First-principles data

Q: What does transition-state theory on r2SCAN+rVV10 give for the reaction O-[C5H13O2Si]* + HfCl4 → O-HfCl3* + [C5H13O2Si]Cl at a full inhibitor layer of trimethoxy(propyl)silane (bound by Si(nPr)(OMe)3 + H* → SiC5H13O2* + CH4O; 2.0 per nm²), less one molecule per cell, on amorphous WO₃ surface bearing 4.1 OH groups per square nanometer, a model of the native oxide on W metal (surface cell area 1.46 nm², p = 10 Pa) (remark: not checked against measurements; a higher saddle may lie on the way; an unconfirmed saddle; one patch of a glass that a learned potential made; the by-product is still bonded; with estimated vibrations)?
A: The log10 of the net rate per site in s⁻¹ at 150 °C, ignoring competing reactions is -17.3, the log10 of the net rate per site in s⁻¹ at 250 °C, ignoring competing reactions is -11.5 and the log10 of the net rate per site in s⁻¹ at 350 °C, ignoring competing reactions is -8.4.

Q: What does transition-state theory on optB88-vdW//r2SCAN+rVV10 give for the reaction CCTBA → Co2(CO)5(C6H10)* + CO (CCTBA = dicobalt hexacarbonyl tert-butylacetylene) at a full inhibitor layer of (dimethylamino)trimethylsilane (bound by SiMe3(NMe2) + H* → SiC3H9* + C2H7N; 2.8 per nm²) on amorphous SiO2 with 4.1 OH per nm² (1.45 nm² cell, gas at 10 Pa) (remark: not checked against measurements; from a constrained structure, not a true saddle; one patch of a glass that a learned potential made; the final products' energy is unknown; the slab has a lower form; with estimated vibrations)?
A: The log10 of the net rate per site in s⁻¹ at 150 °C, ignoring competing reactions is -39.0, the log10 of the net rate per site in s⁻¹ at 250 °C, ignoring competing reactions is -31.7 and the log10 of the net rate per site in s⁻¹ at 350 °C, ignoring competing reactions is -26.6.

Task: estimate the transition-state theory on optB88-vdW//r2SCAN+rVV10 result for the reaction HfCp(OMe)3 → Hf(C5H5)(OMe)2* + OMe* (HfCp(OMe)3 = (cyclopentadienyl)trimethoxohafnium) at a full inhibitor layer of acetylacetone (enol) (bound by Hacac → C5H7O2* + ½ H2; 2.7 per nm²), less one molecule per cell, on bare Cu(111) slab (surface cell area 1.48 nm², p = 10 Pa) (remark: not checked against measurements; a lower path may exist; the inhibitors move aside, over an unknown barrier; the product can fall back, so it assumes a further step that takes 1 s; with estimated vibrations).
Answer: log10 of the net rate per site in s⁻¹ at 150 °C, ignoring competing reactions -14.9, log10 of the net rate per site in s⁻¹ at 250 °C, ignoring competing reactions -15.2 and log10 of the net rate per site in s⁻¹ at 350 °C, ignoring competing reactions -15.4

Q: What does transition-state theory on rev-vdW-DF2//r2SCAN+rVV10 give for the reaction [C6H17N2Si]* + CoCp2 → C5H5* + [C6H17N2Si]Co(C5H5)* (CoCp2 = bis(cyclopentadienyl)cobalt) at a full inhibitor layer of bis(dimethylamino)dimethylsilane (bound by SiMe2(NMe2)2 → SiC6H17N2* + ½ H2; 1.9 per nm²) on bare Ru(0001) slab (surface cell area 1.57 nm², p = 10 Pa) (remark: not checked against measurements; from a constrained structure, not a true saddle; the final products' energy is unknown; with estimated vibrations)?
A: The log10 of the net rate per site in s⁻¹ at 150 °C, ignoring competing reactions is -25.9, the log10 of the net rate per site in s⁻¹ at 250 °C, ignoring competing reactions is -21.1 and the log10 of the net rate per site in s⁻¹ at 350 °C, ignoring competing reactions is -17.9.

Task: estimate the transition-state theory on rev-vdW-DF2//r2SCAN+rVV10 result for the reaction [C4H7O]* + Mo(CO)6 → [C4H7O]Mo(CO)5* + CO at a full inhibitor layer of butanal (bound by butanal → C4H7O* + ½ H2; 5.6 per nm²), less one molecule per cell, on clean TiN (100) facet (surface cell area 1.78 nm², p = 10 Pa) (remark: not checked against measurements; an unconfirmed saddle; with estimated vibrations).
Answer: log10 of the net rate per site in s⁻¹ at 150 °C, ignoring competing reactions -24.3, log10 of the net rate per site in s⁻¹ at 250 °C, ignoring competing reactions -20.1 and log10 of the net rate per site in s⁻¹ at 350 °C, ignoring competing reactions -17.1

Q: What does transition-state theory on HSE06-D3(BJ)//r2SCAN+rVV10 give for the reaction N-H* + Hf(NMe2)4 → N-Hf(NMe2)3* + HNMe2 (Hf(NMe2)4 = tetrakis(dimethylamido)hafnium) at a full inhibitor layer of phenol (bound by phenol → C6H5O* + H*; 1.7 per nm²) on amorphous Si3N4 with 4.3 NH2 and 4.3 NH per nm² (1.16 nm² cell, gas at 10 Pa) (remark: not checked against measurements; its edge-sharing tetrahedra may be unusually reactive; one patch of a glass that a learned potential made; the slab has a lower form; with estimated vibrations)?
A: The log10 of the net rate per site in s⁻¹ at 150 °C, ignoring competing reactions is -0.7, the log10 of the net rate per site in s⁻¹ at 250 °C, ignoring competing reactions is -1.4 and the log10 of the net rate per site in s⁻¹ at 350 °C, ignoring competing reactions is -2.0.

Q: What does transition-state theory on rev-vdW-DF2//r2SCAN+rVV10 give for the reaction Si2Cl6 → Si(SiCl3)Cl2* + Cl* at a full inhibitor layer of butanethiol (bound by BuSH → C4H9S* + ½ H2; 6.1 per nm²), less one molecule per cell, on bare W(110) slab (surface cell area 1.48 nm², p = 10 Pa) (remark: not checked against measurements; from a constrained structure, not a true saddle; other bonds change too; the product can fall back, so it assumes a further step that takes 1 s; the reference layer relaxed to a lower form; the top may be a constrained point on the way into the layer; with estimated vibrations)?
A: The log10 of the net rate per site in s⁻¹ at 250 °C, ignoring competing reactions is -12.8, the log10 of the net rate per site in s⁻¹ at 400 °C, ignoring competing reactions is -13.1 and the log10 of the net rate per site in s⁻¹ at 550 °C, ignoring competing reactions is -13.3.

Task: estimate the transition-state theory on optB88-vdW//r2SCAN+rVV10 result for the reaction MoCl5 → MoCl4* + Cl* at a full inhibitor layer of acetic acid (bound by AcOH + OH* → C2H3O2* + H2O; 4.1 per nm²) on amorphous MoO3 with 4.1 OH per nm² (a model of molybdenum's native oxide) (1.46 nm² cell, gas at 10 Pa) (remark: not checked against measurements; a product has no bond to the surface, and might desorb; a structure isn't fully relaxed; from a constrained structure, not a true saddle; may be too low, as electrons probably enter the slab's coarsely sampled conduction band; one patch of a glass that a learned potential made; the product can fall back, so it assumes a further step that takes 1 s; the reference layer relaxed to a lower form; the top may be a constrained point on the way into the layer; with estimated vibrations).
Answer: log10 of the net rate per site in s⁻¹ at 250 °C, ignoring competing reactions 0.7, log10 of the net rate per site in s⁻¹ at 400 °C, ignoring competing reactions -2.5 and log10 of the net rate per site in s⁻¹ at 550 °C, ignoring competing reactions -4.5